Calculated properties

Task: estimate the r²SCAN+rVV10 result for KSbTeSe (space group Pm).
Answer: total magnetic moment per atom 0.00 μB/atom

Q: What does DFT-r2SCAN give for DyPd2In (space group Fm-3m) (remark: 4f moments left out)?
A: The total magnetic moment per atom is 0.00 μB/atom.

Task: estimate the DFT-r2SCAN result for Li2NiMnO4 (space group Imma).
Answer: total magnetic moment per atom 0.12 μB/atom

Q: What does DFT-PBE give for Ta3Ir (space group Pm-3n)?
A: The total magnetic moment per atom is 0.00 μB/atom.

Task: estimate the DFT-r2SCAN result for Ce3PaSc2 (space group I41/amd).
Answer: total magnetic moment per atom 0.00 μB/atom

Q: What does r²SCAN+rVV10 give for KLaPt2O6 (space group P312)?
A: The total magnetic moment per atom is 0.00 μB/atom.

Q: What does DFT-PBE give for Sc5Si3 (space group I4/mcm)?
A: The total magnetic moment per atom is 0.08 μB/atom.

Q: What does DFT-r2SCAN give for CsBiHf2O6 (space group Pmc21)?
A: The total magnetic moment per atom is 0.00 μB/atom.

Q: What does r²SCAN+rVV10 give for IrSb2 (space group P21/c)?
A: The total magnetic moment per atom is 0.00 μB/atom.

Task: estimate the DFT-PBE result for NaCeSi2N4 (space group I-4).
Answer: total magnetic moment per atom 0.12 μB/atom

Task: estimate the r²SCAN0 result for Li2CO3 (lithium carbonate) (space group Cm).
Answer: total magnetic moment per atom 0.00 μB/atom

Q: What does r²SCAN+rVV10 give for rock-salt magnesia?
A: The total magnetic moment per atom is 0.00 μB/atom.

Q: What does DFT-r2SCAN give for Sc4Hf3Os9 (space group Pm-3m)?
A: The total magnetic moment per atom is 0.00 μB/atom.

Q: What does DFT-r2SCAN give for IrPt2B2 (space group R3m)?
A: The total magnetic moment per atom is 0.00 μB/atom.

Task: estimate the DFT-PBE result for Rb2CoI4 (space group P21/m).
Answer: total magnetic moment per atom 0.00 μB/atom

Q: What does r²SCAN+rVV10 give for Yb4Sb2O (space group I4/mmm)?
A: The total magnetic moment per atom is 0.00 μB/atom.

Q: What does DFT-PBE give for Y2RhPt5 (space group P4/mmm)?
A: The total magnetic moment per atom is 0.00 μB/atom.

Q: What does DFT-HSE06 give for LuOF (lutetium oxyfluoride) (space group P21/m)?
A: The total magnetic moment per atom is 0.00 μB/atom.

Q: What does DFT-r2SCAN give for AlTi3CN3 (space group Pm-3m)?
A: The total magnetic moment per atom is 0.00 μB/atom.

Task: estimate the DFT-r2SCAN result for KNaOs2O6 (space group Imma).
Answer: total magnetic moment per atom 0.00 μB/atom

Q: What does HSE06+D3 give for TlCl (space group Cmcm)?
A: The total magnetic moment per atom is 0.00 μB/atom.

Q: What does DFT-HSE06 give for Na2CuTaSe4 (space group P-42m)?
A: The total magnetic moment per atom is 0.00 μB/atom.

Q: What does r²SCAN+rVV10 give for AlRuO4 (space group C2/m)?
A: The total magnetic moment per atom is 0.00 μB/atom.

Task: estimate the DFT-r2SCAN result for RhSn4 (space group C2/m).
Answer: total magnetic moment per atom 0.00 μB/atom

Task: estimate the DFT-PBE result for WSeS (tungsten sulfoselenide) (space group R3m).
Answer: total magnetic moment per atom 0.00 μB/atom

Task: estimate the r²SCANh result for beta-stannous tungstate.
Answer: total magnetic moment per atom 0.00 μB/atom

Task: estimate the DFT-r2SCAN result for ThMn2 (space group Fd-3m).
Answer: total magnetic moment per atom 0.00 μB/atom

Q: What does DFT-r2SCAN give for TlBa2IO6 (space group Fm-3m)?
A: The total magnetic moment per atom is 0.00 μB/atom.

Task: estimate the DFT-r2SCAN result for Ba4CoO5 (space group P4/nmm).
Answer: total magnetic moment per atom 0.00 μB/atom

Task: estimate the DFT-PBE result for Sc2As (space group I4/mmm).
Answer: total magnetic moment per atom 0.00 μB/atom

Q: What does DFT-r2SCAN give for FrMn2As2 (space group I4/mmm)?
A: The total magnetic moment per atom is 0.00 μB/atom.

Task: estimate the rev-vdW-DF2 result for PtTe (space group R-3m).
Answer: total magnetic moment per atom 0.00 μB/atom